Calculated properties

At the HSE06 level, UTiNb2O10 in Fddd, #70 shows a calculated bandgap of 3.99 eV.